Calculated properties

According to LDA, the (110) facet of tetragonal LaC<sub>2</sub> (space group I4/mmm, tetragonal) (8.4 Å thin film) has a near-Fermi-level density of states (DOS, window half-width ≈ 0.2 eV) of 0.279 states/eV per atom.

At the WC level, the (111) facet of cubic Fe (space group Fm-3m, cubic) (9.8 Å thin film) (remark: doubtful) shows a near-Fermi-level density of states (DOS, window half-width ≈ 0.2 eV) of 1.841 states/eV per atom.

According to PBEsol, the (11-20) facet of trigonal WTaN<sub>2</sub> (space group P3m1, trigonal) (4.5 Å thin film) has a near-Fermi-level density of states (DOS, window half-width ≈ 0.2 eV) of 0.374 states/eV per atom.

At the r2SCAN level, the (010) facet of monoclinic NbTaCN (space group Cm, monoclinic) (6.0 Å thin film) shows a near-Fermi-level density of states (DOS, window half-width ≈ 0.2 eV) of 0.615 states/eV per atom.

At the PBE level, a slab cut parallel to the (111) plane of PtFe<sub>3</sub> (thickness ~9 Å, Os replacing the outermost Fe atoms) shows a near-Fermi-level density of states (DOS, window half-width ≈ 0.2 eV) of 1.079 states/eV per atom, a spin polarisation in the vicinity of the Fermi level of 7.44 % and a largest on-site spin moment of 2.490 μB.

According to r2SCAN, the (10-10) facet of rhombohedral VZrC<sub>2</sub> (space group R-3m, rhombohedral) (4.5 Å thin film) has a near-Fermi-level density of states (DOS, window half-width ≈ 0.2 eV) of 0.682 states/eV per atom.

At the LDA level, the (010) facet of orthorhombic WTa (space group Cmm2, orthorhombic) (9.2 Å thin film) (remark: doubtful) shows a near-Fermi-level density of states (DOS, window half-width ≈ 0.2 eV) of 0.750 states/eV per atom.

At the RPBE level, the (100) surface of Ni2AlBi (space group Pmn21) (7.9 Å film) shows a near-Fermi-level density of states (DOS, window half-width ≈ 0.2 eV) of 0.540 states/eV per atom.

At the PBE level, hexagonal ZrN (space group P6<sub>3</sub>/mmc, hexagonal) shows a near-Fermi-level density of states (DOS, window half-width ≈ 0.2 eV) of 0.263 states/eV per atom.

According to LDA, the (010) facet of C54 TiSi<sub>2</sub> (6.1 Å thin film) has a near-Fermi-level density of states (DOS, window half-width ≈ 0.2 eV) of 0.606 states/eV per atom.

At the PBEsol level, the (100) facet of tetragonal NiCoHfSi<sub>2</sub> (space group I-4m2, tetragonal) (5.6 Å thin film) shows a near-Fermi-level density of states (DOS, window half-width ≈ 0.2 eV) of 0.960 states/eV per atom, a spin polarisation in the vicinity of the Fermi level of -3.38 % and a largest on-site spin moment of 0.180 μB.

According to PW91, the (001) surface of Au2Cu3 (space group C2/m) (5.6 Å film) has a near-Fermi-level density of states (DOS, window half-width ≈ 0.2 eV) of 0.360 states/eV per atom.

At the r2SCAN level, monoclinic ordered Hf<sub>0.25</sub>Ti<sub>0.75</sub>N (space group C2/m, monoclinic) shows a near-Fermi-level density of states (DOS, window half-width ≈ 0.2 eV) of 0.405 states/eV per atom.

According to PBE, the (100) facet of monoclinic WTaSi<sub>4</sub> (space group C2/m, monoclinic) (8.0 Å thin film) has a near-Fermi-level density of states (DOS, window half-width ≈ 0.2 eV) of 0.527 states/eV per atom.

According to LDA (VWN), the (101) facet of tetragonal GaTh<sub>2</sub> (space group I4/mcm, tetragonal) (9.1 Å thin film) has a near-Fermi-level density of states (DOS, window half-width ≈ 0.2 eV) of 1.226 states/eV per atom.

At the WC level, a (100) film of WMoSi4 (about 8 Å thick ({001} on the underlying tetragonal axes), with As for the outermost Si) shows a near-Fermi-level density of states (DOS, window half-width ≈ 0.2 eV) of 0.742 states/eV per atom.